Calculated properties

When the reaction Hf-O + H2O → Hf-OH + H-O of one molecule with one Hf-O bond in amorphous HfO2 (at one 2.2 Å bond picked as typical, with the attacked Hf bonded to 6 O, and the leaving O to 4 Hf at angles of 99°, 102° and 105° to the bond) is calculated with r²SCAN+rVV10 (remark: a learned potential made the glass; the attacked bond doesn't fully break; a higher saddle may lie on the way), the calculated gap of the cell at Γ (at the transition state) is 3.93 eV. When the gas-phase dissociation TiCl2I⁻ → TiClI + Cl⁻ is calculated with ωB97M-V//ωB97X-D3(BJ) (remark: not checked against measurements), the dissociation energy at 0 K is 3.15 eV. When Ta at the [1-210](20-21) STGB in hcp Ru (tilt axis [1-210], boundary plane (20-21)) (on a Ru site at a distance of 1.3 Å from the grain boundary plane, 1 solute atom per 0.72 nm² of boundary) is calculated with DFT (r2SCAN) (remark: this method missed its lab check), the segregation energy from a substitutional site in bulk Ru (negative if bound) is -0.13 eV. When the decomposition of surface-bound SiH4 to surface-bound SiH3 and H on Rh(111) with 4.0 coadsorbed Cl atoms per nm² (simulation cell of 1.01 nm² in the surface plane) is calculated with harmonic transition-state theory on RPBE//rev-vdW-DF2 (remark: any barrier to entering the layer is left out; no saddle was found on the path; further bonds break past the saddle), the log10 of the reaction probability per collision from the gas (300 °C, if the layer doesn't block it) is -3.6. When an O atom (bonded to 1 Si at 1.64 Å and 1 Zr at 1.96 Å with an angle of 128°; 2.0 Å into the amorphous SiO2 from the SiO2/ZrO2 interface nearest the channel's upper face) in a stack of ZrO2/SiO2 on Si(001) is calculated with r²SCAN ΔSCF on HSE06 geometries (remark: atoms' shifts narrowly missed their lab check; one small model of the interface; a final state kept from drawing electrons into an empty level), the core-level O 1s binding-energy shift (relative to the mean line inside the amorphous SiO2 on the channel's upper face) is -0.84 eV. When Ga-site Hg in ZnGaInO4 in P2/m (ordered cations, spin moment of 0 μB in the +1 charge state and 1 μB in the 0 charge state) is calculated with hybrid DFT (HSE06) (remark: such energies were too low in their lab check), the vertical emission energy if radiative (electron capture at charge +1) is 1.79 eV and the vertical photoionization energy (hole release from charge +1) is 1.23 eV. We ran ωB97M-V//r²SCAN+rVV10 with a CCSD(T) cluster correction on the reaction OH* + MeSO3H → O3SMe* + H2O (surface group's replacement) on amorphous SiO2 with 4.1 OH per nm² (1.45 nm² cell) (remark: not checked against measurements; one patch of a glass that a learned potential made) and found that its activation barrier (from the adsorbed state) is 0.99 eV, its transition-state energy (relative to the separated reactants) is -0.14 eV and its reverse barrier (from the adsorbed products) is 0.79 eV. We ran scalar-relativistic r²SCAN on a pair of neutral Fe and Se atoms in vacuum (lowest electronic state found, relative to the separated-atom limit) (remark: not checked against measurements) and found that its interaction energy (2 Å apart) is -3.308 eV. We ran PBEsol ΔSCF on HSE06 geometries on a Ge atom (bonded to 2 O at 1.85 to 1.96 Å and 3 Ge at 2.49 to 2.66 Å; 0.3 Å into the Ge from the interface) in a stack of Al2O3/Ge(001) stack (remark: atoms' shifts narrowly missed their lab check; one small model of the interface) and found that its core-level Ge 2p binding-energy shift (relative to the mean line inside the Ge) is 0.48 eV, its initial-state part of the Ge 2p shift (relative to the mean line inside the Ge) is 0.09 eV and its final-state (screening) part of the Ge 2p shift (relative to the mean line inside the Ge) is 0.39 eV. When hydrogen interstitial defect in amorphous In-Ga-Zn oxide of metal composition In:Ga:Zn = 2:1:3 (defect charge -1, H bridging two Zn at 1.64 and 1.69 Å, H to nearest O 2.69 Å) is calculated with DFT (r2SCAN) (remark: a learned potential made the glass; this method's wavenumbers just missed their lab check), the highest harmonic wavenumber of H is 1461 cm-1 and the Bader charge of H is -0.40 e. When subsurface F interstitial at the Si-terminated (112) surface of tetragonal MoSi2 (most stable subsurface site at depths of 2.15 to 4.3 Å, 1.2 F per nm²) is calculated with RPBE on rescaled rev-vdW-DF2 geometries (remark: the same calculation in rev-vdW-DF2 missed its lab check on pure metals), the absorption energy (F taken from gaseous HF minus ½ H2, negative if exothermic) is 4.76 eV and the energy relative to F on the surface is 6.34 eV. We ran DFT (r2SCAN) on an interstitial Ir atom in GaN (net magnetization 0 μB (q = +3), 1 μB (q = +2), metastable geometry for q = +2) (remark: one charge is never the lowest (negative U)) and found that its mass-weighted displacement ΔQ between the charge states (+3/+2) is 3.19 amu^½ Å and its largest displacement of an atom between the charge states (+3/+2) is 0.25 Å. We ran scalar-relativistic r²SCAN on an isolated pair of neutral Cu and Br atoms (lowest electronic state found, relative to the separate atoms) (remark: not checked against measurements) and found that its interaction energy (1.2 Å apart) is 36.59 eV, its interaction energy (1.3 Å apart) is 21.68 eV, its interaction energy (1.4 Å apart) is 12.12 eV, its interaction energy (1.5 Å apart) is 5.950 eV, its interaction energy (1.6 Å apart) is 1.999 eV and its interaction energy (1.8 Å apart) is -2.003 eV. We ran optB88-vdW//rev-vdW-DF2 on CH3N(C)CH2CNCH3_ads on cobalt (0001) (remark: the same calculation in rev-vdW-DF2 missed its lab check) and found that its formation energy (against CH4(g), NH3(g) and H2(g)) is 4.92 eV. We ran transition-state theory on rev-vdW-DF2//r²SCAN+rVV10 (no better than guessing on published processes) on the initial uptake of HfCl4 after the inhibitor acetic acid (100 Pa; a layer with a one-molecule gap in each cell wherever it stays) on disordered RuO2 layer on Ru(0001), with 3.8 OH per nm² (a model of ruthenium's native oxide) versus amorphous SiO2 with 4.1 OH per nm² (precursor at 10 Pa) (remark: this method missed its lab check on sticking probabilities; first steps on ideal surfaces, not a film's selectivity; one patch of a glass that a learned potential made; the slab has a lower form; this approach missed its lab check on selectivity; uptake on SiO2 may be too low; uptake on oxidised Ru is rough) and found that its log10 of the uptake rate on oxidised Ru over that on SiO2 (150 °C) is 1.4. We ran r²SCAN+rVV10//rev-vdW-DF2 on *SiCl(CH3)2 → *Si(CH3)2 + *Cl over Ir(111) (remark: not checked against measurements) and found that its reaction energy (each species adsorbed separately) is -0.24 eV. We ran r²SCAN+rVV10 on the reaction [C2H3O2]* + TiCl4 → Cl* + [C2H3O2]TiCl3 at a full inhibitor layer of acetic acid (bound by AcOH + NH2* → C2H3O2* + NH3; 4.3 per nm²) on a-Si3N4 with 4.3 NH2/nm² and 4.3 NH/nm² (lateral cell area: 1.16 nm²) (remark: not checked against measurements; its edge-sharing tetrahedra may be unusually reactive; one patch of a glass that a learned potential made; the slab has a lower form) and found that its transition-state energy (relative to the separated reactants) is 0.64 eV, its activation barrier (from the adsorbed state) is 1.72 eV and its reaction energy (from the separated reactants to the separated products) is 0.34 eV. We ran B3LYP-D4/C-PCM on the intermediate in the aqueous oxidation of the Si-Si bond of SiF3-Si(SiH3)3 (a cluster model of silicon) by HO2⁻ (3 further explicit waters, etchant at 1 mol/L, multistep oxidation; at this point: adduct) and found that its Si-Si distance (bond to the leaving group) is 2.367 Å, its Si-O distance (new bond) is 1.767 Å and its angle between the new bond and the bond to the leaving group is 85 degrees. We ran ωB97M-V//ωB97X-D3(BJ) on the gas-phase dissociation Sr(O2CH)⁻ → Sr + O2CH⁻ (remark: not checked against measurements) and found that its dissociation energy at 0 K is 1.98 eV. When Ni-doped monoclinic ZrO2 (P21/c) with Ni on 3.12% of cation sites and charge-compensating vacancies on 1.56% of O sites (0 GPa, Zr31NiO63 quasirandom supercell, single configuration) is calculated with HSE06 on r²SCAN+rVV10 geometries (remark: not checked against measurements), the calculated band gap (counting any defect levels) is 4.52 eV. When the C-Ga pair (C_i–Ga_Si) in Si (charge 0, C2v symmetry, local vibrational mode: the 2nd highest of 2, mainly a stretch of Ga-C) is calculated with RPBE at r²SCAN's lattice, the harmonic wavenumber (64-site cell, one k-point) is 627 cm-1. We ran r²SCAN-D4//ωB97X-D3(BJ) on gaseous SiCl3(NH2) (name: aminotrichlorosilane) (remark: not checked against measurements) and found that its vertical ionization energy is 10.17 eV, its adiabatic ionization energy is 9.73 eV, its adiabatic electron affinity is 0.52 eV and its anion vertical detachment energy is 2.65 eV. We ran r²SCAN+rVV10 on polar orthorhombic Hf0.5Zr0.5O2 (space group 29) with cation-site Ca at 3.12% and compensating O vacancies on 1.56% of the O sublattice ((001) growth plane, 0% biaxial strain, disorder represented by a single quasi-random Zr16Hf15CaO63 supercell) and found that its effective coordination number of Ca is 5.9, its mean bond length of Ca is 2.298 Å, its effective coordination number of Hf is 6.7, its mean bond length of Hf is 2.129 Å, its effective coordination number of Zr is 6.6 and its mean bond length of Zr is 2.143 Å. We ran rev-vdW-DF2//r²SCAN+rVV10 on the reaction MoO2Cl2 → MoO2Cl* + Cl* (dissociative adsorption) on bare Pd(111) (1.05 nm² cell) (remark: r2SCAN+rVV10 missed its lab check on barriers; a barrierless path may exist; its electronic state is in doubt) and found that its activation barrier (from the adsorbed state) is 0.00 eV, its transition-state energy (relative to the separated reactants) is -1.21 eV, its reverse barrier is 0.42 eV and its overall barrier (largest rise from any state to a later one) is 0.00 eV. When gaseous [GaBr3]2 (name: gallium tribromide dimer) is calculated with ωB97M-V without VV10//ωB97X-D3(BJ), the dipole moment is 0.58 D. When the rupture of the Si–N linkage of Si(OH)3–NH2 (a molecular model of silicon nitride) on reaction with the F⁻ ion in water (1 further explicit water, etchant at 1 mol/L, associative path) is calculated with r²SCAN-D4/SMD//B3LYP-D4 (remark: this method missed its lab check; with so few waters the separated reactants lie too high, so the etchant seems too reactive; ωB97M-V's Si-N barriers are far below those from measured etch rates), the Gibbs energy barrier at 25 °C (largest rise from the reactants or any minimum reached first) is 23.9 kJ/mol and the log10 of the Eyring rate per bond in s⁻¹ (25 °C, 1 mol/L of etchant) is 8.6. We ran ωB97M(2) with measured sublimation enthalpies on the overall ALD reaction Mo(PF3)6(g) + 9 CH3OH(g) → Mo(s) + 9 CO(g) + 6 PH3(g) + 18 HF(g) (remark: the same calculation in ωB97M-V missed its lab check) and found that its reaction enthalpy at 298 K is 20.32 eV. We ran RPBE//r²SCAN+rVV10 on the ligand transfer F* + SiHCl(CH3)2 → Cl* + SiHF(CH3)2, which hands Cl to a top Y atom (originally bonded to 8 F) on YF3(010) (lateral cell area of 1.66 nm²) (remark: not checked against measurements) and found that its adsorption energy before reaction (negative if bound) is 0.32 eV, its reaction energy (from the separated reactants to the separated products) is -0.02 eV, its reaction energy (from the separated reactants to the adsorbed products, before desorption) is 0.19 eV and its desorption energy of the gaseous product is -0.22 eV. When an In atom (neighbours O at 2.11, 2.13, 2.17, 2.18, 2.20 and 2.61 Å; nearest metal Zn at 3.14 Å; 3.73 Å from the defect) at an O vacancy (charge +1; the missing O was bonded to 2 In and 2 Ga; nearest metals In at 2.1 Å, Ga at 2.3 Å, In at 2.3 Å, Ga at 2.4 Å and In at 3.0 Å) in amorphous InGaZnO_x (In/Ga/Zn molar ratio 3/2/1) is calculated with LAK on r²SCAN geometries (remark: not checked against measurements; a learned potential made the glass; it may ionize in a larger cell; the isotropic part lacks core polarization; this form is never the stable one in HSE06), the isotropic ¹¹⁵In hyperfine coupling is 163 MHz, the principal ¹¹⁵In hyperfine value (smallest in size) is 163 MHz, the principal ¹¹⁵In hyperfine value (middle in size) is 163 MHz and the principal ¹¹⁵In hyperfine value (largest in size) is 164 MHz. We ran r²SCAN+rVV10//rev-vdW-DF2 on the surface reaction SiFI2_ads → SiFI_ads + I_ads on C54-type TiSi2(131) terminated by both Si and Ti atoms (axis convention a < b < c) (remark: not checked against measurements) and found that its reaction energy (each species adsorbed separately) is -0.94 eV. When monoclinic (P21/c) ZrO2 where Ga occupies 3.12% of the cation sites and F occupies 1.56% of the anion sites (0 GPa, Zr31GaO63F quasirandom supercell, single configuration) is calculated with DFT-PBEsol (remark: not checked against measurements), the mean optical permittivity is 5.24. We ran LAK + Boltzmann transport with a constant mean free path on delta-Al3Pd2 (cell and coordinates from the r²SCAN meta-GGA) (remark: the same calculation in r2SCAN missed its lab check) and found that its ordinary weak-field Hall coefficient at 295 K (negative if electron-like) (field along a) is 2.12 ×10⁻¹⁰ m³/C, its ordinary weak-field Hall coefficient at 295 K (negative if electron-like) (field along c) is 3.47 ×10⁻¹⁰ m³/C and its ordinary weak-field Hall coefficient at 295 K (negative if electron-like) (averaged over directions) is 2.57 ×10⁻¹⁰ m³/C.